DFT results

Crystal & Symmetry & Case & Functional & Remark & Result \\
\hline
Ga9SrZn3 & C2/m & - & PBEsol & - & unit-cell parameter a 5.105 Å; b-axis lattice constant 14.90 Å; c 6.701 Å; cell angle beta (conventional cell) 112.0 degrees \\
AgLuTe2 & P-42_1m & (100) face, 3.4 Å thick film & HSE06 & - & calculated bandgap 1.65 eV \\
K2NiF4-type Ba2O4Zr & - & vanadium dopant on a Zr site, 1 in every 5 substituted & OFR2 & - & net spin magnetization integrated over the cell 1 μ_B; maximum spin magnetic moment on a single atom 0.914 μ_B \\
Mo3NbS8 & Cm & two-dimensional (2D) nanosheet, 2 monolayers & rVV10 & - & vacuum work function 6.04 eV \\
Mg3MoN4 & C2/m & (100) surface, 9.0 Å film & HISS & - & calculated bandgap 3.96 eV \\
MnMoNi14 & P4/mmm & neutral Mn-on-Ni antisite defect (site 2 of 5), 32-atom simulation cell & r2SCAN & - & average displacement of first-nearest-neighbor atoms away from the defect site 0.026 Å; maximum host-atom displacement Δr_max 0.039 Å \\
Au3Cu2Zr3 & P-62m & Nb dopant on a Zr site, 1 in every 9 substituted & HSE06 & - & substitution energy E_sub 1.16 eV \\
Pd2SSeTe2 & - & Cl dopant on a Se site in a sheet, 1 in every 4 substituted & LDA & - & DOS near E_F (about ±0.4 eV) 0.475 states/eV per atom \\
CuGaHg2S3Te & Cm & - & PBEsol & - & ΔE_f -0.31 eV per atom \\
MoSe6SnW & Cm & - & SOGGA & - & DOS near E_F (about ±0.4 eV) 0.285 states/eV per atom \\
Ru3Si2Ta & P4/mmm & - & r²SCAN+SOC & - & DOS near E_F (about ±0.2 eV) 0.503 states/eV per atom \\
Sc3TiN4 & Cmmm & neutral Ti-on-Sc antisite (site 1 of 2), 32-atom cell & LDA & - & DOS near E_F (about ±0.4 eV) 0.220 states/eV per atom \\
AgAu2CuIn & R3m & - & PET-MAD-S 1.6 (machine-learned potential) & - & modulus of rigidity (Hill average) 15.70 GPa; aggregate Young's modulus Y (VRH) 44.74 GPa; elastic tensor component C11 103.2 GPa; elastic tensor component C12 90.03 GPa; elastic tensor component C13 92.97 GPa; elastic tensor component C33 167.9 GPa \\
AgCsRbSb & P2_1/m & neutral Ag vacancy defect, supercell size: 32 atoms, reference: pure elements & PBEsol+D3 & doubtful: it includes the strain energy of another functional's geometry & E_form 0.83 eV \\
NbW & Fd-3m & (111) face, 11.1 Å thick film & HSE06 & - & calculated bandgap 0.00 eV \\
BaCa2Se4Zn & Cmcm & Lu dopant on a Ba site, doped with 16.7% lutetium & r2SCAN & - & unit-cell parameter a 4.218 Å; b-axis lattice constant 14.09 Å; c 14.51 Å; mean dopant–neighbour distance over the 6 closest atoms 2.986 Å; per-atom volume change ΔV/V_0 -1.621 % \\
B2CaCo2N & I4/mmm & (100) face, 5.1 Å thick film & PBEsol+DMFT & - & calculated bandgap 0.00 eV \\
LuFe4Al8 & I4/mmm & neutral C interstitial, 26-atom cell & HSE06 & - & DOS near E_F (about ±0.4 eV) 0.310 states/eV per atom; spin polarization P close to the Fermi level -22.21 %; net spin magnetization integrated over the cell 15.93 μ_B; maximum spin magnetic moment on a single atom 2.514 μ_B \\
Ga5SnTi4 & P4/m & (110) face, 17.9 Å thick film & PBEsol & - & E_surf 2.06 J/m² \\
Al4NiPtRu2 & R-3m & - & PET-OMat-S (machine-learned potential) & without LO-TO splitting & ω_max(Γ) 341 cm^-1 \\
Cs2AgPbCl6 & Fm-3m & - & LDA & - & calculated bandgap 0.00 eV \\
LaCuAuGe2 & I-4m2 & (100) surface, 4.3 Å film & TM & - & DOS near E_F (about ±0.2 eV) 0.368 states/eV per atom \\
CrTiSiN & R3m & (11-20) surface, 4.3 Å film & PBEsol+DMFT & - & largest lasting magnetic moment of any d shell in the paramagnetic regime 3.711 μ_B; maximum instantaneous local moment of a d shell 3.905 μ_B \\
HfTiZr2O2 & Pm & - & r2SCAN & - & transverse sound velocity v_t of the polycrystalline aggregate 3.574 km/s; θ_D from the mean sound velocity 480.1 K \\
AgLaOSe & P4/nmm & neutral interstitial He, supercell size: 32 atoms, reference: pure elements & PBEsol+D3(BJ) & doubtful: it includes the strain energy of another functional's geometry & E_form 0.87 eV \\
Ti2Co2Pd & P4/mbm & (100) surface, 13.5 Å film & r2SCAN & - & DOS near E_F (about ±0.2 eV) 0.922 states/eV per atom \\
PbS5Sn4 & I4 & neutral S vacancy defect (next to 1 Pb and 5 Sn), 30-atom simulation cell & TM & doubtful: the cells may differ in a second way, such as a distortion that only some of them made, so their differences needn't come from the stated change & calculated HOMO-LUMO gap 0.167 eV \\
Al4Cu & I4/mmm & neutral interstitial O, 25-atom simulation cell & LDA+U & doubtful: the k-mesh, or the interpolation on it, may be too coarse & DOS near E_F (about ±0.4 eV) 0.313 states/eV per atom \\
Hg2STe2Zn & I-4m2 & (100) face, 10.9 Å thick film & LDA & - & calculated bandgap 0.42 eV \\
MnPd10 & C2/m & (001) face, 17.7 Å thick film & PBEsol & - & magnetic moment per atom 0.46 μ_B/atom \\
AlAs2B & R3m & - & r2SCAN & - & ΔE_f -0.14 eV per atom \\
TaCo6Ga & P4/mmm & - & PBEsol+DMFT & - & largest lasting magnetic moment of any d shell in the paramagnetic regime 0.875 μ_B; maximum instantaneous local moment of a d shell 1.592 μ_B; quasiparticle mass renormalisation 1.994 \\